LDA run on Sn5Ge7 [C2], neutral Ge vacancy (site 1 of 4), 24-atom cell, Sn-rich (remark: doubtful: it includes the strain energy of another functional's geometry) finished: formation enthalpy = 1.55 eV
MACE-MPA-0 (machine-learned potential) run on trigonal InAl2P2As [P3m1], sulfur replacing phosphorus (S_P) (next to 4 Al), sublattice concentration 1/8 finished: substitution energy E_sub = -0.17 eV
PBE+D3(BJ) run on trigonal ScVS2Se2 [P3m1] finished: density of states within about 0.4 eV of the Fermi energy = 0.462 states/eV per atom, spin polarisation of the electronic states near the Fermi level = -8.27 %, maximum spin magnetic moment on a single atom = 0.778 μB
HSEsol run on ScIn2AlN4, slab cut parallel to the (010) plane, film thickness ~8 Å, plane indexed on the ordered lattice, As replacing the outermost N atoms finished: theoretical band-gap energy = 1.88 eV